First-principles data

| formula | space group | case | method | E_f [eV per atom] |
|---|---|---|---|---|
| BaLa2NiO5 | Immm, orthorhombic | - | r2SCAN+U | -3.0 |
| Al7TiV7BO28 | P1 | - | HSE06 | -2.8 |
| Li4Pr2BeSiO8 | P-42m, tetragonal | - | r2SCAN | -2.9 |
| Rb15LiAg8Tb8Cl48 | Fmm2, orthorhombic | - | r2SCAN+rVV10 | -2.1 |
| TaW2C2N | Amm2, orthorhombic | non-spin-polarized | r2SCAN | -0.5 |
| Sr3SnNb8O24 | P1, triclinic | - | r2SCAN | -3.0 |
| NaLi2Ni2O4 | C2/m, monoclinic | - | r2SCAN | -1.5 |
| Ca5V3O13 | P-1, triclinic | - | r2SCAN+U | -3.0 |
| Zn16S17 | C2, monoclinic | - | HSE06 | -0.9 |
| TiSiAs | P4/nmm | - | PBEsol | -0.7 |
| Ba3Hf2TaNbO12 | Cmmm, orthorhombic | - | HSE06 | -3.3 |
| Ac2MgGeO6 | Cmc21 | - | HSE06 | -2.8 |
| TiFe40Zn7 | Cm, monoclinic | - | r2SCAN | 0.0 |
| Sr7CrTa4V4O24 | P2/c | - | r2SCAN+U | -3.1 |
| Sc2TeSe2 | Fddd, orthorhombic | - | r2SCAN+rVV10 | -1.8 |
| ZrSnS3 | Pnma, orthorhombic | - | r2SCAN+rVV10 | -1.3 |